First-principles data

bare α-Al₂O₃ (0001) substrate, surface Al atom (bonded to 3 O, and to Cl of the adsorbate; 0.5 Å above the adsorbate-free surface's top heavy atom) beside reacted SiMe2Cl2 (split into C2H6ClSi (on O) and Cl (on Al)), coverage 0.73 per nm² by r2SCAN on r2SCAN+rVV10 geometries (remark: other products may be lower) => net Bader charge of the aluminum atom in the ground state 2.47 e, Bader charge of Al with the core hole (hole charge included) 2.90 e
w-aluminium nitride, Hᵢ–Ca_Al, charge 0 by r²SCAN => Al Bader charge averaged over 3 atoms located 3.8 Å from the center of the defect 2.40 e